Computed values

silanol-terminated SiO2(101) in the α-cristobalite structure, αOH = 4.9 OH/nm² (single silanols only), reaction O-Ta(NMe2)4* + H → O-Ta(NMe2)3(NMeCH2)* + H2 (hydrogen abstraction by a radical; following O-H* + Ta(NMe2)5 → O-Ta(NMe2)4* + HNMe2; the grafted Ta is bonded to one O of the surface), 1.63 nm² cell by transition-state theory on RPBE//r2SCAN+rVV10 (remark: not checked against measurements) → log10(rate/s⁻¹) per free site from the gas at 1 Torr, 200 °C 5.7, log10(rate/s⁻¹) per free site from the gas at 1 Torr, 300 °C 5.6, log10(rate/s⁻¹) per free site from the gas at 1 Torr, 400 °C 5.6
Si(100)-(2×1), with one H on each dimer atom, reaction Si-H* + Si2H6 → Si-SiH3* + SiH4 (ligand exchange on a hydrogen-ended surface), 1.18 nm² cell by transition-state theory on rev-vdW-DF2//r2SCAN+rVV10 (remark: not checked against measurements) → log10(r/s⁻¹) per free site from the gas at 1 Torr and 100 °C -21.4, log10(r/s⁻¹) per free site from the gas at 1 Torr and 200 °C -16.5, log10(r/s⁻¹) per free site from the gas at 1 Torr and 300 °C -13.2, log10(r/s⁻¹) per free site from the gas at 1 Torr and 400 °C -10.9, log_10 k(100 °C) for barrier crossing by the adsorbed reactant (k in s⁻¹) -15.3, log_10 k(200 °C) for barrier crossing by the adsorbed reactant (k in s⁻¹) -9.4
H-terminated Si(001)-(2×1) except at the reaction site, reaction GeH4(g) → GeH3* + H* (dissociative adsorption; GeH3 goes to the Ge atom and H to the Si atom) at the two atoms of one dimer (bare Si and bare Ge), 2.36 nm² cell by transition-state theory on HSE06-D3(BJ)//r2SCAN+rVV10 (remark: r2SCAN+rVV10 missed its lab check on barriers) → log10(rate/s⁻¹) per free site from the gas at 1 Torr, 400 °C 3.2, log10(rate/s⁻¹) per free site from the gas at 1 Torr, 600 °C 3.2, log10(rate/s⁻¹) per free site from the gas at 1 Torr, 800 °C 3.2, log10(rate/s⁻¹) per free site from the gas at 1 Torr, 1000 °C 3.3, base-10 logarithm of the rate constant (s⁻¹) at 400 °C, with the adsorbed state as the initial state 9.5, base-10 logarithm of the rate constant (s⁻¹) at 600 °C, with the adsorbed state as the initial state 10.2